Mg2IrSi2 (P4/mbm) was studied in r2SCAN, where its Ir 5d PDOS at E_F (states/eV/Ir atom) equals 0.22 and its Si 3p PDOS at E_F (states/eV/Si atom) equals 0.14. AlPt9Ti2 (P4/mmm) was studied in r2SCAN, where its Ti 3d PDOS at E_F (states/eV/Ti atom) equals 0.13, its Pt 5d PDOS at E_F (states/eV/Pt atom) equals 0.41 and its Al 3p PDOS at E_F (states/eV/Al atom) equals 0.065. Hf2MnGa3 (P63/mmc) was studied in r2SCAN, where its Hf 5d PDOS at E_F (states/eV/Hf atom) equals 0.80, its Mn 3d PDOS at E_F (states/eV/Mn atom) equals 0.60, its Ga 4s PDOS at E_F (states/eV/Ga atom) equals 0.019 and its Ga 4p PDOS at E_F (states/eV/Ga atom) equals 0.10. Within r2SCAN, Ge2IrTi6 (P-62m) is found to have a Ti 3d PDOS at E_F (states/eV/Ti atom) of 0.66, an Ir 5d PDOS at E_F (states/eV/Ir atom) of 0.27, a Ge 4s PDOS at E_F (states/eV/Ge atom) of 0.007 and a Ge 4p PDOS at E_F (states/eV/Ge atom) of 0.14. Within r2SCAN, ZrNiPtAl (F-43m) is found to have a Zr 4d PDOS at E_F (states/eV/Zr atom) of 0.77, a Ni 3d PDOS at E_F (states/eV/Ni atom) of 0.90, a Pt 5d PDOS at E_F (states/eV/Pt atom) of 0.34 and an Al 3p PDOS at E_F (states/eV/Al atom) of 0.38. Within r2SCAN, Hf4TiZn (P4/mmm) is found to have a Hf 5d PDOS at E_F (states/eV/Hf atom) of 0.74, a Ti 3d PDOS at E_F (states/eV/Ti atom) of 0.97 and a Zn 3d PDOS at E_F (states/eV/Zn atom) of 0.013. Within r2SCAN, AlMn2V (P4/mmm) is found to have a Mn 3d PDOS at E_F (states/eV/Mn atom) of 0.33, a V 3d PDOS at E_F (states/eV/V atom) of 0.32 and an Al 3p PDOS at E_F (states/eV/Al atom) of 0.21. Sc6Ge2SbTe3 (C2/m) was studied in r2SCAN, where its Sc 3d PDOS at E_F (states/eV/Sc atom) equals 0.40, its Ge 4s PDOS at E_F (states/eV/Ge atom) equals 0.001, its Ge 4p PDOS at E_F (states/eV/Ge atom) equals 0.049, its Sb 5s PDOS at E_F (states/eV/Sb atom) equals 0.002, its Sb 5p PDOS at E_F (states/eV/Sb atom) equals 0.055 and its Te 5s PDOS at E_F (states/eV/Te atom) equals 0.001. Mn3Ni8Sc (P3m1) was studied in r2SCAN, where its Sc 3d PDOS at E_F (states/eV/Sc atom) equals 0.54, its Mn 3d PDOS at E_F (states/eV/Mn atom) equals 0.34 and its Ni 3d PDOS at E_F (states/eV/Ni atom) equals 1.07. Ca8Rh2Au (Cm) was studied in r2SCAN, where its Ca 3d PDOS at E_F (states/eV/Ca atom) equals 0.38, its Rh 4d PDOS at E_F (states/eV/Rh atom) equals 0.19 and its Au 5d PDOS at E_F (states/eV/Au atom) equals 0.035. Within r2SCAN, Al2BaGa2 (I4/mmm) is found to have a Ba 5d PDOS at E_F (states/eV/Ba atom) of 0.23, a Ga 4s PDOS at E_F (states/eV/Ga atom) of 0.038, a Ga 4p PDOS at E_F (states/eV/Ga atom) of 0.20 and an Al 3p PDOS at E_F (states/eV/Al atom) of 0.15. Within r2SCAN, Au4La2SbSn (P-3m1) is found to have a Sb 5p PDOS at E_F (states/eV/Sb atom) of 0.36. Within r2SCAN, Pd2RuTe2 (Ibam) is found to have a Pd 4d PDOS at E_F (states/eV/Pd atom) of 0.33, a Ru 4d PDOS at E_F (states/eV/Ru atom) of 0.79, a Te 5s PDOS at E_F (states/eV/Te atom) of 0.024 and a Te 5p PDOS at E_F (states/eV/Te atom) of 0.33. Within r2SCAN, PrIrGe2 (Immm) is found to have a Pr 5d PDOS at E_F (states/eV/Pr atom) of 0.45, an Ir 5d PDOS at E_F (states/eV/Ir atom) of 0.38, a Ge 4s PDOS at E_F (states/eV/Ge atom) of 0.023 and a Ge 4p PDOS at E_F (states/eV/Ge atom) of 0.23. Within r2SCAN, Au3PSr6 (P21/c) is found to have a Sr 4d PDOS at E_F (states/eV/Sr atom) of 0.51, an Au 5d PDOS at E_F (states/eV/Au atom) of 0.021 and a P 3p PDOS at E_F (states/eV/P atom) of 0.33. Within r2SCAN, As2Ba3Cr2O5Sc2 (I4/mmm) is found to have a Ba 5d PDOS at E_F (states/eV/Ba atom) of 0.11, a Sc 3d PDOS at E_F (states/eV/Sc atom) of 0.020, a Cr 3d PDOS at E_F (states/eV/Cr atom) of 1.23, an As 4s PDOS at E_F (states/eV/As atom) of 0.024, an As 4p PDOS at E_F (states/eV/As atom) of 0.65 and an O 2p PDOS at E_F (states/eV/O atom) of 0.018. Ga12PdY2 (P4/nbm) was studied in r2SCAN, where its Y 4d PDOS at E_F (states/eV/Y atom) equals 0.37, its Pd 4d PDOS at E_F (states/eV/Pd atom) equals 0.11, its Ga 4s PDOS at E_F (states/eV/Ga atom) equals 0.057 and its Ga 4p PDOS at E_F (states/eV/Ga atom) equals 0.16. Within r2SCAN, Y3Sc7Ni4 (C2/m) is found to have an Y 4d PDOS at E_F (states/eV/Y atom) of 0.77, a Sc 3d PDOS at E_F (states/eV/Sc atom) of 0.77 and a Ni 3d PDOS at E_F (states/eV/Ni atom) of 0.20. Al2LaPd3 (P6/mmm) was studied in r2SCAN, where its La 5d PDOS at E_F (states/eV/La atom) equals 0.92, its La 4f PDOS at E_F (states/eV/La atom) equals 0.077, its Pd 4d PDOS at E_F (states/eV/Pd atom) equals 0.21 and its Al 3p PDOS at E_F (states/eV/Al atom) equals 0.33. Within r2SCAN, Fe3Pd6Pt (P21/m) is found to have a Fe 3d PDOS at E_F (states/eV/Fe atom) of 0.64, a Pd 4d PDOS at E_F (states/eV/Pd atom) of 0.30 and a Pt 5d PDOS at E_F (states/eV/Pt atom) of 0.51. Within r2SCAN, Fe2CoIr5 (I4/mmm) is found to have a Fe 3d PDOS at E_F (states/eV/Fe atom) of 0.57, a Co 3d PDOS at E_F (states/eV/Co atom) of 0.74 and an Ir 5d PDOS at E_F (states/eV/Ir atom) of 0.95. CSe3Y4 (Cmmm) was studied in r2SCAN, where its Y 4d PDOS at E_F (states/eV/Y atom) equals 0.49, its C 2p PDOS at E_F (states/eV/C atom) equals 0.068 and its Se 4p PDOS at E_F (states/eV/Se atom) equals 0.063. Within r2SCAN, Al9Pt2Sr3 (Immm) is found to have a Sr 4d PDOS at E_F (states/eV/Sr atom) of 0.52, a Pt 5d PDOS at E_F (states/eV/Pt atom) of 0.18 and an Al 3p PDOS at E_F (states/eV/Al atom) of 0.31. ScCuSi (P21/m) was studied in r2SCAN, where its Sc 3d PDOS at E_F (states/eV/Sc atom) equals 0.24, its Cu 3d PDOS at E_F (states/eV/Cu atom) equals 0.033 and its Si 3p PDOS at E_F (states/eV/Si atom) equals 0.072. Within r2SCAN, CScSn2Y3 (Immm) is found to have an Y 4d PDOS at E_F (states/eV/Y atom) of 0.075, a Sc 3d PDOS at E_F (states/eV/Sc atom) of 0.064, a Sn 5s PDOS at E_F (states/eV/Sn atom) of 0.002, a Sn 5p PDOS at E_F (states/eV/Sn atom) of 0.033 and a C 2p PDOS at E_F (states/eV/C atom) of 0.012. Within r2SCAN, BaIn6Sr2 (P6/mmm) is found to have a Ba 5d PDOS at E_F (states/eV/Ba atom) of 0.62, a Sr 4d PDOS at E_F (states/eV/Sr atom) of 0.58, an In 5s PDOS at E_F (states/eV/In atom) of 0.006 and an In 5p PDOS at E_F (states/eV/In atom) of 0.52. Within r2SCAN, Dy2PbPd2 (P4/mbm) is found to have a Dy 5d PDOS at E_F (states/eV/Dy atom) of 0.70, a Pd 4d PDOS at E_F (states/eV/Pd atom) of 0.13, a Pb 6s PDOS at E_F (states/eV/Pb atom) of 0.027 and a Pb 6p PDOS at E_F (states/eV/Pb atom) of 0.41. Ga3Pt4Sr2Ti (P-4m2) was studied in r2SCAN, where its Sr 4d PDOS at E_F (states/eV/Sr atom) equals 0.33, its Ti 3d PDOS at E_F (states/eV/Ti atom) equals 1.19, its Pt 5d PDOS at E_F (states/eV/Pt atom) equals 0.18, its Ga 4s PDOS at E_F (states/eV/Ga atom) equals 0.045 and its Ga 4p PDOS at E_F (states/eV/Ga atom) equals 0.37. Ce2Co15Al2 (R-3m) was studied in r2SCAN, where its Ce 5d PDOS at E_F (states/eV/Ce atom) equals 0.39, its Ce 4f PDOS at E_F (states/eV/Ce atom) equals 1.38, its Co 3d PDOS at E_F (states/eV/Co atom) equals 0.57 and its Al 3p PDOS at E_F (states/eV/Al atom) equals 0.26. Within r2SCAN, Al5IrLa (P4/mmm) is found to have a La 5d PDOS at E_F (states/eV/La atom) of 0.36, a La 4f PDOS at E_F (states/eV/La atom) of 0.074, an Ir 5d PDOS at E_F (states/eV/Ir atom) of 0.21 and an Al 3p PDOS at E_F (states/eV/Al atom) of 0.17. Cu4Ge2NiS7 (C2) was studied in r2SCAN, where its Cu 3d PDOS at E_F (states/eV/Cu atom) equals 0.023, its Ni 3d PDOS at E_F (states/eV/Ni atom) equals 0.30, its Ge 4s PDOS at E_F (states/eV/Ge atom) equals 0.002, its Ge 4p PDOS at E_F (states/eV/Ge atom) equals 0.011 and its S 3p PDOS at E_F (states/eV/S atom) equals 0.025. Within r2SCAN, dicopper trioxide (Cmmm) is found to have a Cu 3d PDOS at E_F (states/eV/Cu atom) of 0.22 and an O 2p PDOS at E_F (states/eV/O atom) of 0.20.